Simulation summary

r2SCAN on HSE06 geometries gives Al on Hf's site next to F on O's site in HfO2 in Pca21 (charge -1, spin 1/2, on the O site with 3 Hf at a mean 2.10 Å, about C1 symmetry, nucleus: O with 4 Hf at 2.10 to 2.27 Å, 2.27 Å from the atom with the most spin) (remark: this charge is never the stable one; the electron may be partly the host's own) an e²qQ/h for ¹⁷O of 1.09 MHz and a ∫(ρ↑ − ρ↓) dV over the atom's Voronoi cell of 0.090 electrons.